| Crystal | Symmetry | Case | Theory | Result |
|---|---|---|---|---|
| Rb2AgRhBr6 | P-3m1 | - | r2SCAN+rVV10 with independent particles and HSE06's gap | spread in the absorption edge across light polarizations 0.18 eV; ε∞ (IPA) 4.05; photovoltaic efficiency limit for an absorber thickness of 500 nm 13.5 %; optical absorption coefficient α at 589 nm 0.00 per μm |
| bismuth scandate | C2/c, No. 15 | - | HSE06, of the electrons alone, at long wavelengths | double refraction 0.091; refraction index 2.196 |
| Nb2S9 | P-1 | - | strained cells' stresses (r2SCAN+rVV10) | longitudinal elastic constant supplied to AMSET 37 GPa |
| wurtzite-stannite Cu2HgSiS4 | - | - | strained cells' stresses (r2SCAN) | longitudinal elastic constant supplied to AMSET 120 GPa |
| In4Bi3As | Pm-3m | - | r2SCAN+rVV10, from the optical spectrum | ωp,intra 7.09 eV |
| Sc3MgNi4 | R-3m, No. 166 | - | r2SCAN | calculated band gap 0.0 eV |
| SrInCl3 | Cmcm | - | rev-vdW-DF2 | mean atomic volume 31 A^3/atom |
| SrRh2 | Fd-3m, No. 227 | - | r2SCAN+rVV10 | magnetization M 0.2 μ_B/atom |
| CdIn2GeN4 | Pmn21 | - | G0W0@r2SCAN | calculated minimum direct gap minus fundamental gap from G0W0, excluding exciton binding 0.00 eV |
| MgRh2P | Cmcm, No. 63 | - | r2SCAN | density 7.63 g/cm3; energy above the lowest-energy combination of other phases 43 meV atom⁻¹; energy of cohesion 4.73 eV/atom; DOS(EF) 0.38 per eV per atom |
| Zr3Ge2 | P4/mbm, No. 127 | (2 2 1)-oriented surface | r2SCAN | workfunction 3.9 eV |
| Bi3W2AsO12 | P1 | - | r2SCAN | formation enthalpy -1.8 eV/atom |